{"formula": "chalcopyrite ZnSnAs2", "sg": "I-42d", "case": "Be substituting for Zn, 1 in 8", "xc": "PET-OMat-S (machine-learned potential)", "ΔE_sub [eV]": 0.1}
{"formula": "SrFe2PAs", "sg": "#107", "case": "Sn atom occupying an As lattice site, 1 in 5", "xc": "SCAN+rVV10", "ΔE_sub [eV]": 1.8}
{"formula": "Y-Mn-Pt compound YMnPt6", "sg": "#123", "case": "Ag atom occupying a Pt lattice site (next to 4 Mn and 8 Pt), 1 in 24", "xc": "r2SCAN+rVV10", "remark": "doubtful: it includes the strain energy of another functional's geometry", "ΔE_sub [eV]": 0.7}
{"formula": "CuPSe", "sg": "Pnma", "case": "Zn substituting for Cu, 1 in 8", "xc": "r²SCAN", "ΔE_sub [eV]": -0.4}
{"formula": "L12 TiPd3", "sg": "#221", "case": "Ta atom occupying a Ti lattice site, 1 in 8", "xc": "r2SCAN+D3(BJ)", "ΔE_sub [eV]": 1.2}
{"formula": "A15 Ti3Ir", "case": "Zr atom occupying an Ir lattice site, 1 in 8", "xc": "r2SCAN+D3(BJ)+SOC", "ΔE_sub [eV]": 3.6}
{"formula": "thortveitite-type Mn2P2O7", "sg": "#12", "case": "Bi atom occupying a Mn lattice site, 1 in 8", "xc": "mBEEF", "remark": "not the ground state; doubtful: it includes the strain energy of another functional's geometry", "ΔE_sub [eV]": 3.9}
{"formula": "In7N3P3As", "sg": "#8", "case": "Si atom occupying a P lattice site (site 1 of 3), 1 in 6", "xc": "GGA-PBEsol", "remark": "doubtful: it relaxed to a cell whose proportions differ from the given one's by over 8%", "ΔE_sub [eV]": 1.4}
{"formula": "Mo-Al compound MoAl5", "sg": "#167", "case": "Hg atom occupying an Al lattice site (next to 9 Al and 3 Mo), 1 in 40", "xc": "DFT-LDA", "remark": "doubtful: it includes the strain energy of another functional's geometry", "ΔE_sub [eV]": 0.9}
{"formula": "titanium tantalum aluminum carbide TiTaAlC", "sg": "#187", "case": "B atom occupying a C lattice site, 1 in 8", "xc": "HSE", "ΔE_sub [eV]": 0.9}
{"formula": "titanium silver sulfide Ti3AgS6", "sg": "#163", "case": "Se atom occupying a S lattice site, 1 in 24", "xc": "r²SCAN", "ΔE_sub [eV]": 0.4}
{"formula": "Ti-Mo-Rh compound Ti3MoRh2", "sg": "#164", "case": "Ru atom occupying a Rh lattice site (next to 8 Ti), 1 in 12", "xc": "r²SCAN", "ΔE_sub [eV]": 0.2}